Calculated properties

Nd2Nb3Si4 (neodymium niobium silicide) (space group P21/c), face: (1 0 0), rich: Nd / r²SCAN / surface energy of the most stable (100) termination in the Nd-rich limit 1.39 J/m2